crystal	symmetry	system	method	remark	γ_surf [J/m^2]	observed
NbMnP	Pnma	(010) surface, 5.4 Å film	PBEsol	-	2.93	-
ordered Mg0.25Zn0.75O(11-20) slab	P3m1, trigonal	4.9 Å thick	SevenNet-l3i5 (machine-learned potential)	-	1.02	-
zinc-blende GaAs	F-43m	(110) surface, 18.3 Å film	r2SCAN	doubtful: it includes the strain energy of another functional's geometry	0.72	surface energy 0.87 J/m² ((110) face, fracture energy, fracture experiments)
ZnSnPAs(11-20) slab	R3m, rhombohedral	6.2 Å thick	PBE	-	0.56	-
Na-Sc-Hg-Cd compound NaScHgCd	P4mm, tetragonal	(110) face, 4.9 Å thick	PBEsol	-	0.72	-
Si2CGe(11-20) slab	P3m1, trigonal	5.2 Å thick	MACE-MPA-0 (machine-learned potential)	-	0.83	-
VReSi4 (vanadium rhenium silicide)	C2/m, monoclinic	(100) face, 11.6 Å thick	PBE	-	2.32	-
Fe-Co-Ni compound Fe5CoNi4	P2/m, monoclinic	(110) face, 6.4 Å thick	MEAM (force field)	-	2.20	-
geikielite (MgTiO3)	R-3	(0001) surface, 4.7 Å film	r2SCAN	-	2.07	-
Ti-Ag compound Ti2Ag	I4/mmm, tetragonal	(110) face, 10.4 Å thick	PBE	-	1.85	-
tetragonal scheelite BiVO4(001) slab	I41/a, tetragonal	8.7 Å thick	PBE+U	-	0.49	-
W-Mo compound W2Mo5	C2/m, monoclinic	(001) face, 10.5 Å thick	EAM (force field)	-	2.57	-
B2 RuAl(110) slab	-	6.3 Å thick	WC	doubtful: it includes the strain energy of another functional's geometry	2.48	-
CrTaC2 (chromium tantalum carbide)	R-3m, rhombohedral	(10-10) face, 3.6 Å thick	PBEsol	-	2.69	-
Cu2ZnPbS4 (copper zinc lead sulfide)	I-4, tetragonal	(100) face, 13.9 Å thick	PBE	-	0.63	-
galena (PbS)	-	(110) face, 4.2 Å thick	PET-OMat-S (machine-learned potential)	-	0.18	-